Computed values

- AgAuSi4P4 (space group P2/c): PET-OMat-S (machine-learned potential) (remark: without LO-TO splitting) top optical phonon 479 cm⁻¹
- P2S2Se (space group R-3m): rev-vdW-DF2 (remark: without LO-TO splitting) top optical phonon 407 cm⁻¹